1. LaScSi (space group I4/mmm, no. 139), paired La-on-Sc and Sc-on-La antisites, charge: 0: r²SCAN swap energy ΔE$_{swap}$ for two nearby atoms 1.65 eV
2. 3R-Se$_{2}$W, paired Se-on-W and W-on-Se antisites, charge: 0: r2SCAN+rVV10 swap energy ΔE$_{swap}$ for two nearby atoms 8.54 eV